Simulation summary

1. NbFeSi in Pnma: PBEsol shear modulus of elasticity 119 GPa, elastic modulus (E) 305 GPa
2. InPS$_{2}$Si in No. 16: r²SCAN density ρ 3.07 g/cc, energy relative to competing phases 25 meV per atom, crystal binding energy relative to isolated atoms 3.85 eV/atom